formula & system & theory & remark & d_min(Al–Ir), adsorbate Al to surface Ir [angstrom] & shortest aluminum-aluminum bond from adsorbate to surface [angstrom] & d_min(H–Ir), adsorbate H to surface Ir [angstrom] & r(Al–C) within the adsorbate [angstrom] & r(C–H) within the adsorbate [angstrom] \\
\hline
AlH(CH3) adsorbed on Al/Ir-terminated IrAl(110) precovered with 2.9 CH2CHCH2 per nm² & 1.02 nm² cell & rev-vdW-DF2 & a bond is so stretched that an adsorbate may be little more than its pieces & 2.38 & 2.93 & 1.64 & 1.96 & 1.10 \\